Within MACE-MPA-0 (machine-learned potential), intermetallic RuRhCo₈ [No. 156] (-2% uniaxial strain along [11-20]) is found to have an energy relative to the unstrained cell of 4.554 meV/atom and a uniaxial stress, positive in tension of -6.394 GPa.

Within SevenNet-0 (machine-learned potential), BaSr2Ti3O9 [P-3m1] (+1% biaxial strain in the (0001) plane) is found to have an energy relative to the unstrained cell of 2.577 meV/atom and a mean in-plane stress, positive in tension of 3.246 GPa.

the gallium aluminum arsenide Ga₄AlAs₅ [No. 44] (+1.5% uniaxial strain along [010]) was studied in SevenNet-0 (machine-learned potential), where its energy relative to the unstrained cell equals 1.262 meV/atom and its uniaxial stress, positive in tension equals 1.122 GPa.

Within PBEsol, AlBaSiH [No. 156] (-2.4% biaxial strain in the (0001) plane, other dimensions held) is found to have an energy relative to the unstrained cell of 13.20 meV/atom and a mean in-plane stress, positive in tension of -4.589 GPa.

the magnesium zinc indium oxide MgZnIn₄O₈ [No. 216] (-3% biaxial strain in the (001) plane, other dimensions held) was studied in PET-OMat-S (machine-learned potential), where its energy relative to the unstrained cell equals 22.95 meV/atom and its mean in-plane stress, positive in tension equals -9.983 GPa.

the strontium gold indium nitride Sr₄AuInN₂ [No. 38] (+2.4% uniaxial strain along [100]) was studied in SevenNet-l3i5 (machine-learned potential), where its energy relative to the unstrained cell equals 2.427 meV/atom and its uniaxial stress, positive in tension equals 1.260 GPa.

Within PBE+D3, PbGeCS [No. 156] (-0.5% biaxial strain in the (0001) plane) is found to have an energy relative to the unstrained cell of 0.733 meV/atom and a mean in-plane stress, positive in tension of -1.159 GPa.

Within GFN1-xTB (tight binding), Ge₉Si [No. 160] (-1.5% biaxial strain in the (0001) plane, other dimensions held) is found to have an energy relative to the unstrained cell of 5.982 meV/atom and a mean in-plane stress, positive in tension of -2.747 GPa.

Within MACE-MPA-0 (machine-learned potential), SnSiO₄ [No. 3] (+1.2% biaxial strain in the (100) plane) is found to have an energy relative to the unstrained cell of 0.814 meV/atom and a mean in-plane stress, positive in tension of 0.742 GPa.

BAlNP [No. 160] (+2% biaxial strain in the (0001) plane, other dimensions held) was studied in SevenNet-l3i5 (machine-learned potential), where its energy relative to the unstrained cell equals 10.05 meV/atom and its mean in-plane stress, positive in tension equals 6.642 GPa.

Within rigid-ion Morse (force field), the magnesium zinc oxide Mg₅Zn₂O₇ [No. 166] (-2.25% uniaxial strain along [11-20], other dimensions held) is found to have an energy relative to the unstrained cell of 4.962 meV/atom and a uniaxial stress, positive in tension of -7.728 GPa.

Within rigid-ion Morse (force field), MgZnO2 [P4/mmm] (-1% uniaxial strain along [100]) is found to have an energy relative to the unstrained cell of 0.805 meV/atom and a uniaxial stress, positive in tension of -2.798 GPa.

La2Si2O7 [Fd-3m] (-1.6% uniaxial strain along [001]) was studied in PBE, where its energy relative to the unstrained cell equals 1.964 meV/atom and its uniaxial stress, positive in tension equals -3.398 GPa.

Within LDA, the cesium rubidium chloride CsRbCl₂ [No. 164] (+3% biaxial strain in the (0001) plane, other dimensions held) is found to have an energy relative to the unstrained cell of 7.549 meV/atom and a mean in-plane stress, positive in tension of 1.081 GPa.

NbRhCoAg [Pmmm] (+2% biaxial strain in the (001) plane) was studied in PET-MAD-S 1.6 (machine-learned potential), where its energy relative to the unstrained cell equals 9.184 meV/atom and its mean in-plane stress, positive in tension equals 5.036 GPa.

thortveitite-type In2Ge2O7 [C2/m] (+1% uniaxial strain along [001]) was studied in PBE+D3(BJ), where its energy relative to the unstrained cell equals 0.484 meV/atom and its uniaxial stress, positive in tension equals 1.294 GPa.